Simulation summary

DD-PBE0 on HSE06 geometries run on monoclinic HfO2 (space group P21/c), W on Hf's site next to a vacancy of Hf, charge -3, spin 1/2, about C1 symmetry, nucleus: Hf with 7 O at 2.04 to 2.23 Å, 3.44 Å from the atom with the most spin (remark: hardly checked against measurements for such a metal; the isotropic part lacks core polarization) finished: ¹⁷⁷Hf Fermi contact hyperfine interaction = 13.8 MHz, ¹⁷⁷Hf anisotropic hyperfine parameter b (A∥ = a + 2b) = 0.42 MHz
RPBE on r2SCAN geometries run on tetragonal Ti2CN (space group I41/amd, #141), titanium-vacancy-assisted migration of titanium-site scandium, an ordered alloy (remark: the same calculation in r2SCAN missed its lab check; diffusion in real samples may be far faster) finished: activation energy of diffusion with equilibrium vacancies, referenced to bulk Ti = 9.41 eV
HSE06 (relaxed in HSE06) + transition-state theory with r2SCAN prefactors run on interstitial H in amorphous In2O3, mean over sites (remark: a learned potential made the glass; not checked against measurements; leaves out hops that are too fast for the theory, which lowers the mean) finished: log₁₀ Γ (Γ in s⁻¹), minimum-barrier O-to-O proton hop, charge +1, T = 400 °C = 9.2
PBE0-D3(BJ)//ωB97X-D3(BJ) run on exchange reaction Co(CH2CHCH2)(CO)3(g) + BCl3(g) → CoCl(CO)3(g) + BCl2CH2CHCH2(g) (remark: not checked against measurements) finished: 298 K reaction enthalpy = -3.6 kJ/mol